1. HfTa<sub>2</sub>Zr<sub>3</sub>GaBi<sub>2</sub> (Amm2, No. 38): DFT (LDA) (remark: doubtful: the reference from which the result counts may be unsound) formation energy referenced to the P-62m phases of Hf<sub>3</sub>Zr<sub>3</sub>GaBi<sub>2</sub> and Ta<sub>3</sub>Zr<sub>3</sub>GaBi<sub>2</sub> -2.188 meV atom⁻¹